First-principles data

aqueous SiH(SiH3)2-GeH3 + HF2⁻ reaction (Si–Ge cleavage, SiGe cluster model), 3 extra explicit H2O, [etchant] = 1 M, associative pathway
functional: B3LYP-D4/C-PCM
remark: this method missed its lab check; a lower path may exist; ωB97M-V's barriers for Ge and SiGe are far above those from measured etch rates
ΔG(lower → upper point) at T = 25 °C using the barrier-determining pair from ωB97M-V: 123.4 kJ mol⁻¹

CaZrO3 perovskite, (001)-oriented film under -3% biaxial strain, space group P21/m, pseudocubic setting with a ≤ b
functional: PBEsol on r²SCAN+rVV10 geometries
remark: not checked against measurements
mean Born effective charge Z*aa of Ca: 2.43 e
mean Born effective charge Z*bb of Ca: 2.32 e
mean Ca Born charge Z* parallel to the c axis: 2.47 e
mean Born effective charge Z*aa of Zr: 5.95 e
mean Born effective charge Z*bb of Zr: 5.76 e
mean Zr Born charge Z* parallel to the c axis: 5.71 e

vacancy on the O sublattice at the 180° ferroelectric domain wall on (010) in polar orthorhombic (Pca2₁) HfO2, locally Pbca wall with tetragonal-mode reversal but no polar-layer shift, moving with O going through the metal plane, one q = +2 defect per 106 Å² of wall, located at (0.25, 0.75, 0.25) in the non-polar parent cell, 3-fold O site
functional: PBEsol on r²SCAN+rVV10 geometries
remark: not checked against measurements
energy barrier for moving the defect-free domain wall over the same wall area: 1.488 eV

amorphous In-Ga-Zn oxide (In:Ga:Zn = 1:3:6), O atom (bonded to 1 Ga and 3 Zn at 1.95 to 2.09 Å), defect-free, quenched sample 4
functional: LAK on r²SCAN geometries
remark: such values missed their lab check; a learned potential made the glass
electric quadrupole coupling constant C_Q of the O-17 nucleus: 4.32 MHz

isolated system of one neutral arsenic atom and one neutral bromine atom, ΔE = E_pair − ΣE_atom, lowest electronic state identified
functional: scalar-relativistic LDA
remark: not checked against measurements
V(r = 0.25 Å): 11648.3 eV
V(r = 0.3 Å): 7504.9 eV
V(r = 0.35 Å): 5010.8 eV
V(r = 0.4 Å): 3501.6 eV
V(r = 0.45 Å): 2496.7 eV
V(r = 0.5 Å): 1822.4 eV

clean Al(111) surface after uptake of 7.3 N atoms/nm², reaction 1/2 N2(g) → N(surface), 0.83 nm² supercell
functional: r²SCAN+rVV10
remark: this method missed its lab check; a rebuilt layer, which a real surface needn't reach
ΔEr averaged over coverage from 0 to this value: -1.79 eV
ΔEr averaged over the coverage interval starting at 4.8 nm⁻² and ending at this coverage: -1.89 eV

titanium-doped HfO2 in the polar Pca2_1 phase, Ti on 6.25% of cation sites, uniform switching through the tetragonal structure, (111) film, ε_biax = +3%, one quasirandom Hf30Ti2O64 cell
functional: r²SCAN+rVV10
remark: this method missed its lab check; real films switch at far lower fields
intrinsic coercive field from the maximum slope of the switching path, forward: 14.6 MV/cm
intrinsic coercive field from the maximum slope of the switching path, backward: 8.9 MV/cm

carbon (C) (space group Fd-3m), interstitial Mg, defect charge q = 0, n_def = 1 × 10^20 cm^-3, T = 300 K, RTA solution
functional: HSE06 (partly with r²SCAN force constants) + T-matrix and Boltzmann transport
remark: the same calculation in r2SCAN missed its lab check; from a small supercell, whose images affect the defect strongly
vibrational frequency below which modes carry 50% of the phonon heat flux: 3.8 THz
phonon MFP at 50% thermal conductivity accumulation: 3000 nm

O3 on hydroxylated β-Ga2O3(010) with 5.8 nm⁻² terminal and 5.8 nm⁻² bridging OH, not dissociated, surface concentration 0.73E14 cm-2
functional: r²SCAN+rVV10
net Bader charge of the adsorbate: -0.13 e
vacuum level shift upon adsorption: -0.09 eV

SiClCH3 adsorbed on Si-terminated HfSi(210) (axes b < c < a)
functional: RPBE//rev-vdW-DF2
remark: the same calculation in rev-vdW-DF2 missed its lab check; some starts fell apart, so it may be short-lived
formation energy referenced to gas-phase CH4, SiH4, HCl and H2: -0.75 eV

SrTiO3 perovskite with 1 W on Ti sites and 1 strontium vacancy per 4 f.u., most favorable arrangement found, cell and ions relaxed, space group P1, pseudo-cubic axes with a ≤ b ≤ c, monodomain fixed-strain response at 0 K
functional: DFT (LDA)
remark: the same calculation in r2SCAN+rVV10 missed its lab check; the cell is polar, so this may be a frozen ferroelectric's response; omits the quantum motion that keeps real SrTiO3 non-polar
avg. static dielectric constant κ: 150
static dielectric constant along a: 184
static permittivity εb: 208
zero-frequency relative permittivity for E ∥ c: 58.7

interstitial O in amorphous In-Ga-Zn-O with an In:Ga:Zn atomic ratio of 3:1:1, at a site where it rests at charge 0 as a peroxide ion, with O bonded to Zn at 1.96 Å, In at 2.22 Å, In at 2.26 Å, and O bonded to Ga at 2.03 Å, Zn at 2.05 Å, In at 2.59 Å
functional: hybrid DFT (HSE06)
remark: a learned potential made the glass; not checked against measurements, and a related check on crystals missed; one site in one model
(2-/0) thermodynamic transition level above the valence band edge: 1.36 eV

H-terminated Si(001)-(2×1) with rebonded SB steps, reaction SiHCl3(g) + H* → SiHCl2* + HCl(g) (exchange with a surface group; the two bonds swap partners) at a surface Si atom that is rebonded to a step, 4.73 nm² supercell
functional: transition-state theory on rev-vdW-DF2//r²SCAN+rVV10
remark: not checked against measurements
log rate (base 10, s⁻¹ per free site) with the gas at 1 Torr as the initial state, at 400 °C: -8.5
log rate (base 10, s⁻¹ per free site) with the gas at 1 Torr as the initial state, at 600 °C: -6.0
log rate (base 10, s⁻¹ per free site) with the gas at 1 Torr as the initial state, at 800 °C: -4.3
log rate (base 10, s⁻¹ per free site) with the gas at 1 Torr as the initial state, at 1000 °C: -3.2
log₁₀ of the first-order rate constant for reaction from the adsorbed state, in s⁻¹, at 400 °C: 0.5
log₁₀ of the first-order rate constant for reaction from the adsorbed state, in s⁻¹, at 600 °C: 3.4

AlN (space group P63mc), ordered alloy with Y on 1 of 8 Al sites, wurtzite structure, neutral Al7YN8 cell of symmetry P3m1, in shear on (10-10) along [-12-10], other stresses relaxed
functional: DFT (r2SCAN)
stored elastic energy under 21% shear deformation: 116.1 meV per atom
stored elastic energy under 24.5% shear deformation: 149.1 meV per atom
stored elastic energy under 28% shear deformation: 182.5 meV per atom

bare W(110) versus amorphous Si3N4 with 4.3 NH2 and 4.3 NH per nm², initial uptake of tetrakis(ethylmethylamido)hafnium after the inhibitor (dimethylamino)trimethylsilane (100 Pa; a full layer wherever it stays), partial pressure of the precursor: 10 Pa
functional: transition-state theory on optB88-vdW//r²SCAN+rVV10 (no better than guessing on published processes)
remark: r2SCAN+rVV10 missed its lab check on sticking probabilities; first steps on ideal surfaces, not a film's selectivity; one patch of a glass that a learned potential made; the slab has a lower form; this approach missed its lab check on selectivity; uptake on W(110) may be too high
log10 of the relative uptake rate on W(110) versus Si3N4 at 150 °C: -14.3
log10 of the relative uptake rate on W(110) versus Si3N4 at 250 °C: -13.5
log10 of the relative uptake rate on W(110) versus Si3N4 at 350 °C: -11.9

gas-phase reaction SiFI3 → SiFI2 + I
functional: ωB97M-V//PBE0-D3(BJ)
ΔrH(298 K): 282.0 kJ mol⁻¹

gaseous Zr(OMe)4(OH2), name: aquatetramethoxozirconium
functional: PBE0-D3(BJ)//ωB97X-D3(BJ)
remark: not checked against measurements; the ion is at best metastable
EA_ad (anion is a loosely bound fragment complex): -0.28 eV
VDE of the anion (dissociated into weakly bound fragments): 1.46 eV

amorphous InGaZnO4 of low density (5.24 g/cm³), O atom (bonded to 3 Ga at 1.85 to 1.91 Å), defect-free, quenched sample 1
functional: LAK on r²SCAN geometries
remark: such values missed their lab check; a learned potential made the glass
electric quadrupole coupling constant C_Q of the O-17 nucleus: 4.55 MHz

α-cristobalite SiO2 (101) with silanol number αOH = 4.9 nm⁻² (single silanols), surface O atom (bonded to H and Si, and to Nb of the adsorbate; donating an H bond to O; level with the adsorbate-free surface's top heavy atom) beside intact adsorbed NbF5, surface coverage 0.61 nm⁻²
functional: r²SCAN on r²SCAN+rVV10 geometries
atoms-in-molecules (AIM) charge on O in the ground state: -1.47 e
Bader atomic charge q(O) in the core-hole final state, hole charge counted: -1.04 e

amorphous InGaZnO_x (In/Ga/Zn molar ratio 10/1/1), O atom (bonded to 3 In and 1 Zn; 3.74 Å from the defect) at an O vacancy (charge +2; the missing O was bonded to 3 In and 1 Zn; nearest metals In at 2.5 Å, In at 2.5 Å, In at 2.6 Å, Zn at 2.7 Å and In at 3.3 Å)
functional: DFT (r2SCAN)
remark: such values missed their lab check; a learned potential made the glass
electric quadrupole coupling constant C_Q of the O-17 nucleus: -1.11 MHz
η (EFG): 0.68

In-Ga-O in the amorphous phase (In:Ga at. ratio 3:1), O atom (bonded to 4 In at 2.11 to 2.32 Å), melt-quench model no. 1, without defects
functional: HSE06 on r²SCAN geometries
remark: such values missed their lab check; a learned potential made the glass
electric quadrupole coupling constant C_Q of the O-17 nucleus: -3.74 MHz

elementary step NH(ads) + O(ads) → OH(ads) + N(ads) on Ir(111)
functional: rev-vdW-DF2
remark: not checked against measurements
reaction energy with each species adsorbed separately: 0.46 eV

In_4 on monolayer h-BN, without surface reaction
functional: HSE06+D3(BJ)//r²SCAN+rVV10
remark: the same calculation in r2SCAN+rVV10 missed its lab check
energy of the heaped or upright form less the flat-lying form: 0.51 eV

amorphous Si3N4 surface with 4.3 NH2 nm⁻² and 4.3 NH nm⁻², reaction N-H* + SiMe(NMe2)3 → N-SiMe(NMe2)2* + HNMe2 (SiMe(NMe2)3 = tris(dimethylamino)(methyl)silane), surface cell area 1.16 nm²
functional: r²SCAN+rVV10
remark: one patch of a glass that a learned potential made; the slab has a lower form
Bader charge of the reacting H atom at the transition state: 0.50 e
Bader charge of the reacting Si atom at the transition state: 3.09 e

dinickel silicide (Ni2Si) (space group Pnma), complex of one Ni atom on an Si site and one Si vacancy
functional: DFT (PBEsol)
remark: the same calculation in r2SCAN missed its lab check on diffusion in compounds
b-axis migration barrier: 1.09 eV
activation energy for diffusion along b (formation + migration), stoichiometric crystal at 300 °C: 3.16 eV
diffusion barrier along [010] with the lowest metastable state along the pathway as the energy zero: 1.05 eV

gas-phase reaction GeF4(PH3) → GeF4 + PH3
functional: CCSD(T)//PBE0-D3(BJ)
remark: not checked against measurements
bond-breaking enthalpy at 298 K: 0.8 kJ mol⁻¹

Rh2Si (space group Pnma), off-center N on Rh's site, the 4c Rh site whose nearest neighbor is Si at 2.39 Å
functional: r²SCAN + defect scattering theory
remark: not checked against measurements
Δρ0,avg/c in the dilute limit: 57.7 μΩ cm per at.%
specific residual resistivity along the a axis (dilute limit): 66.6 μΩ cm per at.%
b-axis residual resistivity per atomic percent in the dilute limit: 62.8 μΩ cm per at.%
dilute-limit defect resistivity per at.% for current along c: 43.8 μΩ cm per at.%

(La, P) co-doped monoclinic Hf0.5Zr0.5O2 (P21/c) with 6.25% La and 6.25% P on the cation sites, unstressed, disorder represented by a single Hf14Zr14La2P2O64 quasirandom cell
functional: r²SCAN+rVV10
mean Bader charge on La atoms: 2.15 e
mean Bader charge on Hf atoms: 2.72 e
mean Bader charge on Zr atoms: 2.68 e
mean Bader charge on P atoms: 3.87 e
mean Bader charge on O atoms: -1.37 e

interstitial H in amorphous In-Ga-Zn-O with an In:Ga:Zn atomic ratio of 2:1:2, total charge -1, r(H–Zn)₁ = 1.67 Å, r(H–Zn)₂ = 1.68 Å, r(H···O) = 2.56 Å to the nearest O
functional: DFT (r2SCAN)
remark: a learned potential made the glass; this method's wavenumbers just missed their lab check
highest-frequency H vibrational mode (harmonic): 1447 cm⁻¹
Bader net charge on hydrogen: -0.41 e

bare Ru(0001) vs. methylated a-SiO2 as a SiOCH model (2.8 nm⁻² Si-CH3, 1.4 nm⁻² OH), initial uptake of RuO4 after the inhibitor 2,2,6,6-tetramethyl-3,5-heptanedione (enol) (100 Pa; a full layer wherever it stays), partial pressure of the precursor: 10 Pa
functional: transition-state theory on r²SCAN+rVV10 (no better than guessing on published processes)
remark: this method missed its lab check on sticking probabilities; first steps on ideal surfaces, not a film's selectivity; one patch of a glass that a learned potential made; the slab may have a lower form; this approach missed its lab check on selectivity; uptake on Ru(0001) is rough; uptake on SiOCH may be too low
log10 of the relative uptake rate on Ru(0001) versus SiOCH at 150 °C: 13.2
log10 of the relative uptake rate on Ru(0001) versus SiOCH at 250 °C: 11.5
log10 of the relative uptake rate on Ru(0001) versus SiOCH at 350 °C: 10.2

vacuum-separated ZrO2 (011) slab containing 8 cation planes and constructed from the non-centrosymmetric orthorhombic structure (space group Pca2_1), polar axis [001], positive face: F⁻ added, negative face: O → F, 2 each per 38 Å²
functional: r²SCAN+rVV10
remark: not checked against measurements
energy of the parent bulk crystal relative to the bulk monoclinic (P21/c) phase: 34.8 meV per cation

AlN in the flat-layer P6_3/mmc-type hexagonal structure (planarity imposed), 8.33% of cation sites occupied by B, εxx = εyy = +1% referred to the wurtzite phase's (0001) plane, one SQS realization, Al44B4N48
functional: r²SCAN+rVV10
mean Bader charge on Al atoms: 2.52 e
mean Bader charge on B atoms: 2.30 e
mean Bader charge on N atoms: -2.50 e